DFT results

orthorhombic Ag3BrI2 (Imm2, No. 44), (100) facet, 11.3 Å film; r2SCAN+D4; ionization potential (IP) 6.14 eV
Hf5S8Se2 (C2/m); mTASK; computed lowest direct bandgap 2.035 eV
Mn3Fe3Co2Ni4 (P4mm), Pt substituting for Co (next to 4 Co, 4 Fe and 4 Mn), 25% Pt; DFT-PBEsol; density of states N(E) averaged over approximately EF ± 0.4 eV 1.195 states/eV per atom; degree of spin polarisation around EF 13.33 %; total magnetic moment per cell 25.14 Bohr magnetons; largest local spin magnetic moment μ_spin 2.549 Bohr magnetons
monoclinic O7PbZr3 (P21/m, No. 11); DFT (r2SCAN); ΔHf -3.29 eV per atom
monoclinic Al5Cr2Hf (C2/m, No. 12); HSEsol+SOC; density of states N(E) averaged over approximately EF ± 0.4 eV 0.350 states/eV per atom
α-CdCs2I4, Ca substituting for Cd, 1 in 4; sX-LDA; computed widest DOS gap near the Fermi level EF 3.544 eV; computed occupied-unoccupied gap 3.544 eV
double perovskite IrLa2O6Zn, (010) facet, 8.6 Å film; r2SCAN+D3(BJ); largest local spin magnetic moment μ_spin 0.514 Bohr magnetons
monoclinic Cd3PbSe4 (Pm, No. 6), As substituting for Se (site 1 of 4), 25% As; DFT (r2SCAN); cell length a 7.313 Å; length of lattice vector b 4.333 Å; unit-cell parameter c 7.681 Å; ⟨dNN⟩ (dopant site, 4-fold coordination) 2.688 Å; lattice volume change on a per-atom basis -0.466 %
Sr2Pd (Pnma), (001) surface, 14.5 Å film; DFT-PBEsol; density of states N(E) averaged over approximately EF ± 0.4 eV 0.566 states/eV per atom
monoclinic Fe2Hf3Si4 (C2/m, No. 12); hybrid DFT (HSE06); density of states N(E) averaged over approximately EF ± 0.4 eV 0.309 states/eV per atom
hexagonal B8CdMg3 (P6/mmm, No. 191); LAK; density of states N(E) averaged over approximately EF ± 0.4 eV 0.197 states/eV per atom
tetragonal CdGeN2 (I-42d, No. 122), Zn substituting for Cd, 1 in 10; DFT (r2SCAN); energy of substitution -0.58 eV